| Crystal | Case | Functional | Remark | ε(0/-1) − E_VBM, 4H-SiC [eV] | 0/-1 charge-transition level with respect to the 4H-SiC CBM, positive below it [eV] | ε(0/-1) − E_VBM, a-SiO2 [eV] | Conduction band minimum of amorphous SiO2 minus the (0/-1) charge transition level [eV] |
|---|---|---|---|---|---|---|---|
| interstitial H near the SiO2 interfaces with the +c and −c polar faces of 4H-SiC (interface model 3) | Si-face (0001) 4H-SiC/a-SiO2 interface 1, 3.1 Å on the SiO2 side, bonded to 1 O in the +1 state and to 1 Si in the -1 state | HSE06 | one site in one model; a metastable level; its rebonding leaves an atom further out short of a bond; the defect moves or rebonds away from this site; this method missed its lab check | 1.85 | 1.29 | 4.46 | 3.01 |